Computed values

We ran PBEsol+DMFT on TiSnSSe<sub>3</sub> (Cm) and found that its computed energy gap is 0.00 eV.
When TlSnSbBr<sub>6</sub> (P312) is calculated with DD-r2SCANH, the computed energy gap is 3.45 eV.
We ran hybrid DFT (HSE06) on NaLaO<sub>2</sub> (I4<sub>1</sub>/amd) and found that its computed energy gap is 4.65 eV.
When ZrMo2O8 (P-3m1) is calculated with HSE06+D3(BJ), the computed energy gap is 4.74 eV.
When NbWMoSe<sub>6</sub> (Cm) is calculated with rev-vdW-DF2, the computed energy gap is 0.00 eV.
When Se<sub>2</sub>Br (C2/m) (same cell size and shape as Se<sub>2</sub>Cl) is calculated with B1WC, the computed energy gap is 1.14 eV.
We ran hybrid DFT (HSE06) on Cu3AuS2 (R32) (+4.5% uniaxial strain along [0001]) and found that its computed energy gap is 1.80 eV.
We ran HSE06+D3 on C<sub>28</sub>H<sub>12</sub>F<sub>4</sub>N<sub>4</sub>O<sub>2</sub>S<sub>2</sub> (P-1) (under 4 GPa) and found that its computed energy gap is 0.78 eV.